Crystal  Symmetry  Case  Method  Result
MnSiO3  R-3  -0.8% biaxial strain in the (0001) plane  DFT (PBEsol)  largest on-site spin moment 4.073 μ_B; ΔE vs. the undeformed cell 1.648 meV/atom; mean biaxial stress (tension positive) -3.544 GPa
ScInGaN₃  P3m1  external pressure of 12 GPa  SCAN0  calculated smallest direct gap 4.306 eV